DFT results

According to LAK, a W(110)/a-HfO₂/W(110) MIM stack with an additional O areal density of 6.2 nm⁻² (interface 1) (remark: one small model of the interface; the same calculation in HSE06 failed its lab check) has an electron barrier from the Fermi level to the oxide's CBM of 1.11 eV.